First-principles data

In4GaAlN6 in P3m1 (+2% uniaxial strain along [11-20]) was studied in DFT-LDA, where its electron band mass equals 0.06 m_0.

Within DFT (PBEsol), hexagonal WRh in P-6m2 is found to have a lowest q = 0 optical phonon frequency ν_opt (minus sign if imaginary) of 143.5 cm-1.

CrMo7N8 in P3m1 was studied in DFT (PBEsol) (remark: doubtful: it includes the strain energy of another functional's geometry), where its formation energy equals -0.63 eV per atom.

Within DFT (PBE), tetragonal HfZrN2 in P4/nmm (+2% biaxial (001) strain at constant perpendicular cell length) is found to have a D(E) averaged from about 0.2 eV below to about 0.2 eV above E_F of 0.324 states/eV per atom and an average in-plane stress (tensile positive) of 11.48 GPa.

Within DFT-LDA, PbGeSiS6 in P2 (remark: doubtful: it includes the strain energy of another functional's geometry) is found to have a formation energy of -0.14 eV per atom.

trigonal tellurium in P3121 (+0.75% uniaxial deformation along [1-100]) was studied in DFT (PBEsol), where its a-axis length equals 4.341 angstrom, its c-axis length equals 5.942 angstrom, its mass density equals 6.585 g/cm3, its avg. NN distance r_NN equals 2.907 angstrom, its d_min(Te–first shell) equals 2.907 angstrom and its longest Te–X distance (X = first-shell neighbor) equals 2.909 angstrom. Experimentally, unstrained Te (A8, P3121) has a = 4.46, c = 5.93 Å. Experimentally, unstrained Te (hexagonal chains, P3121) has a density of 6.25 g/cm³ (298 K).

Within PBE+D3(BJ), hexagonal VTaSe4 in P-6m2 ((0001) biaxial strain, ε = -2%) is found to have a D(E) averaged from about 0.2 eV below to about 0.2 eV above E_F of 0.597 states/eV per atom, a spin polarisation near the Fermi level of -12.90 %, a largest local magnetic moment (spin contribution) of 0.880 μB, an E_strain of 10.52 meV/atom and an average in-plane stress (tensile positive) of -4.129 GPa.

TiMo3Fe8 in P3m1 (-0.5% uniaxial strain along [0001]) was studied in DFT-LDA, where its a-axis length equals 4.603 angstrom, its c-axis length equals 7.415 angstrom, its mass density equals 9.550 g/cm3, its avg. NN distance r_NN equals 2.383 angstrom, its d_min(Mo–first shell) equals 2.658 angstrom and its longest Mo–X distance (X = first-shell neighbor) equals 2.839 angstrom.